Calculated properties

When the band of the antisymmetric N-H stretch of NH2 bonded to Si (4 modes per cell) at the reacting site before the step N-H* + HfCl4 → N-HfCl3* + HCl on fully passivated Si(100)-2×1 with one NH2 on each dimer atom along one side of the row and one H on each along the other (A_cell = 1.2 nm²) is calculated with GGA-PBEsol, the harmonic wavenumber (intensity-weighted mean) is 3485 cm-1. We ran r²SCAN+rVV10 on the band of the bend of CH bonded to two C and Hf (the highest in wavenumber of 5 such; 2 modes per cell) at the reacting site after the step O-H* + Hf(MeCp)2Me(OMe) → O-Hf(MeCp)2(OMe)* + CH4 on α-cristobalite SiO2(101) with a single-silanol density of 4.9 nm⁻² (A_cell = 1.6 nm²) (remark: such values missed their lab check in r2SCAN+rVV10; the product may have lower forms) and found that its harmonic wavenumber (intensity-weighted mean) is 1254 cm-1 and its harmonic wavenumber with D in place of H is 998 cm-1.